Simulation summary

When a (100) film of YbCuSb2 (around 13 Å in thickness) is calculated with PBEsol, the theoretical bandgap is 0.00 eV. We ran PBEsol on Au2Ag4In3Sn [Amm2] and found that its theoretical bandgap is 0.00 eV.